Simulation summary

## ordered In₀.₅Ga₀.₅Te₀.₅Se₀.₅ (P2/m), P = 1 GPa
r²SCAN results
average DOS within approximately ±0.4 eV of the Fermi level: 0.346 states/eV per atom